| Formula | Case | Theory | Remark | Result |
|---|---|---|---|---|
| amorphous phase of InGaZnO4 (3 K/ps quench) | O atom (bonded to 3 In and 1 Ga; 2.38 Å from the defect) at interstitial H (charge +1; as a hydroxyl; nearest metals Zn at 2.4 Å, In at 2.6 Å, In at 2.7 Å, In at 2.8 Å and In at 2.8 Å) | DFT-r2SCAN | such values missed their lab check; a learned potential made the glass | C_Q (e²qQ/h) of ¹⁷O -3.59 MHz; quadrupole asymmetry parameter η 0.06 |
| a-InGaZnO (In:Ga:Zn = 2:2:1) | O atom (bonded to 2 In and 2 Ga at 1.88 to 2.40 Å), defect-free, melt-quenched sample 4 | r2SCAN with semicore states | such values missed their lab check; a learned potential made the glass; the sign means little, as η is near 1 | C_Q (e²qQ/h) of ¹⁷O 1.36 MHz |
| amorphous ternary oxide containing indium and gallium in a mole ratio of 1 to 5 | O atom (of a hydroxyl; neighbours Ga at 1.87 Å (which has 5 O), In at 2.19 Å (5 O); H at 0.978 Å; 0.98 Å from the defect) at interstitial H (charge +1; as a hydroxyl; nearest metals Ga at 2.4 Å, Ga at 2.5 Å, In at 2.7 Å, Ga at 2.8 Å and Ga at 3.0 Å) | LAK on r2SCAN geometries | such values missed their lab check; a learned potential made the glass | C_Q (e²qQ/h) of ¹⁷O 6.25 MHz; quadrupole asymmetry parameter η 0.85 |
| a-InGaZnO (In:Ga:Zn = 1:2:1) | O atom (bonded to 1 In and 2 Ga at 1.84 to 2.14 Å), defect-free, melt-quenched sample 3 | LAK on r2SCAN geometries | such values missed their lab check; a learned potential made the glass | C_Q (e²qQ/h) of ¹⁷O 4.33 MHz |
| a-InGaZnO (In:Ga:Zn = 10:1:1) | O atom (bonded to 3 In; 2.48 Å from the defect) at interstitial H (charge -1; as H on metal; nearest metals In at 2.0 Å, In at 2.0 Å, In at 2.5 Å, In at 3.0 Å and Zn at 3.1 Å) | LAK on r2SCAN geometries | such values missed their lab check; a learned potential made the glass; usually not the lowest form at this charge | C_Q (e²qQ/h) of ¹⁷O 6.69 MHz |
| amorphous ternary oxide containing indium and gallium in a mole ratio of 1 to 2 | O atom (bonded to 2 In and 1 Ga; 2.55 Å from the defect) at an O vacancy holding one H (charge -1; as H on metal; the missing O was bonded to 2 In and 2 Ga; nearest metals Ga at 1.9 Å, Ga at 2.4 Å, In at 2.5 Å, In at 2.6 Å and In at 2.7 Å) | LAK on r2SCAN geometries | such values missed their lab check; a learned potential made the glass; metals trap two of the electrons, and in HSE06 such forms are almost never as stable as charge +1 | C_Q (e²qQ/h) of ¹⁷O 5.05 MHz |
| a-InGaZnO (In:Ga:Zn = 5:1:3) | O atom (bonded to 2 In and 2 Zn; 3.86 Å from the defect) at interstitial H (charge -1; as H on metal; nearest metals Zn at 1.7 Å, Ga at 1.7 Å, Zn at 2.8 Å, Zn at 2.9 Å and Ga at 3.1 Å) | HSE06 on r2SCAN geometries | such values missed their lab check; a learned potential made the glass; usually not the lowest form at this charge; includes a lasting rearrangement of the glass | C_Q (e²qQ/h) of ¹⁷O 2.68 MHz |
| a-InGaZnO (In:Ga:Zn = 1:3:2) | O atom (bonded to 1 In, 1 Ga and 1 Zn; 3.75 Å from the defect) at an O vacancy (charge +2; the missing O was bonded to 3 Ga; nearest metals Ga at 2.3 Å, Ga at 2.6 Å, Ga at 2.8 Å, Ga at 2.8 Å and Zn at 2.9 Å) | DFT-r2SCAN | such values missed their lab check; a learned potential made the glass | C_Q (e²qQ/h) of ¹⁷O 5.11 MHz; quadrupole asymmetry parameter η 0.86 |
| a-InGaZnO (In:Ga:Zn = 1:3:6) | O atom (bonded to 1 Ga and 3 Zn; 2.47 Å from the defect) at interstitial H (charge -1; as a hydroxyl; nearest metals Zn at 2.3 Å, Zn at 2.4 Å, Ga at 2.4 Å, Zn at 2.7 Å and Zn at 2.9 Å) | LAK on r2SCAN geometries | such values missed their lab check; a learned potential made the glass; metals trap two of the electrons, and in HSE06 such forms are almost never as stable as charge +1 | C_Q (e²qQ/h) of ¹⁷O -1.85 MHz |
| amorphous In-Zn oxide (In:Zn = 5:1) | O atom (bonded to 3 In and 1 Zn at 2.01 to 2.27 Å), defect-free, quenched sample 2 | HSE06 on r2SCAN geometries | such values missed their lab check; a learned potential made the glass | C_Q (e²qQ/h) of ¹⁷O 5.44 MHz |
| amorphous Ga2O3 | O atom (bonded to 3 Ga at 1.82 to 1.91 Å) (the lower in coupling of 2 such), defect-free, quenched sample 2 | HSE06 on r2SCAN geometries | such values missed their lab check; a learned potential made the glass | C_Q (e²qQ/h) of ¹⁷O 5.08 MHz |
| amorphous ternary oxide containing indium and zinc in a mole ratio of 1 to 3 | O atom (bonded to 1 In and 3 Zn; 3.43 Å from the defect) at interstitial H (charge -1; as a hydroxyl; nearest metals Zn at 2.0 Å, Zn at 2.2 Å, Zn at 2.6 Å, In at 2.6 Å and Zn at 2.7 Å) | HSE06 on r2SCAN geometries | such values missed their lab check; a learned potential made the glass; it may ionize in a larger cell; metals trap two of the electrons, and in HSE06 such forms are almost never as stable as charge +1 | C_Q (e²qQ/h) of ¹⁷O -2.42 MHz |
| amorphous In-Ga-Zn oxide (In:Ga:Zn = 2:1:2) | O atom (bonded to 2 In and 2 Zn; 3.01 Å from the defect) at an O vacancy holding one H (charge -1; as H on metal; the missing O was bonded to 1 In, 1 Ga and 1 Zn; nearest metals Ga at 1.8 Å, Zn at 2.0 Å, In at 2.5 Å, Zn at 3.0 Å and Zn at 3.3 Å) | HSE06 on r2SCAN geometries | such values missed their lab check; a learned potential made the glass; it may ionize in a larger cell; metals trap two of the electrons, and in HSE06 such forms are almost never as stable as charge +1; includes a lasting rearrangement of the glass; the sign means little, as η is near 1 | C_Q (e²qQ/h) of ¹⁷O 1.60 MHz |
| amorphous In-Ga-Zn oxide (In:Ga:Zn = 5:1:6) | O atom (bonded to 1 In and 3 Zn; 3.01 Å from the defect) at an O vacancy holding one H (charge -1; as H on metal; the missing O was bonded to 1 In, 1 Ga and 1 Zn; nearest metals Ga at 1.6 Å, In at 2.2 Å, Zn at 2.9 Å, In at 3.3 Å and In at 3.5 Å) | LAK on r2SCAN geometries | such values missed their lab check; a learned potential made the glass; it may ionize in a larger cell; metals trap two of the electrons, and in HSE06 such forms are almost never as stable as charge +1 | C_Q (e²qQ/h) of ¹⁷O 1.47 MHz |
| amorphous ternary oxide containing indium and gallium in a mole ratio of 3 to 1 | O atom (bonded to 2 In and 1 Ga; 2.55 Å from the defect) at interstitial H (charge -1; as a hydroxyl; nearest metals In at 2.6 Å, Ga at 2.8 Å, Ga at 2.8 Å, In at 2.9 Å and Ga at 3.0 Å) | LAK on r2SCAN geometries | such values missed their lab check; a learned potential made the glass; it may ionize in a larger cell; metals trap two of the electrons, and in HSE06 such forms are almost never as stable as charge +1 | C_Q (e²qQ/h) of ¹⁷O -1.36 MHz |
| amorphous In-Ga-Zn oxide (In:Ga:Zn = 2:1:1) | O atom (bonded to 1 In and 2 Zn at 1.92 to 2.08 Å), defect-free, quenched sample 2 | r2SCAN with semicore states | such values missed their lab check; a learned potential made the glass | C_Q (e²qQ/h) of ¹⁷O 2.63 MHz |